DFT results

With HSE06-D3(BJ) on r2SCAN+rVV10 geometries, we obtain for parallel bilayer MoSi₂N₄ at the midpoint between the AbBcBbA BcCaCcB and AbBcBbA CaAbAaC stackings (ε_biaxial = -2%, registry given bottom first, anions in caps) (remark: not checked against measurements; sensitive to the layer spacing, which this method didn't relax) a relative energy with respect to AbBcBbA BcCaCcB stacking of 15.07 meV per unit cell.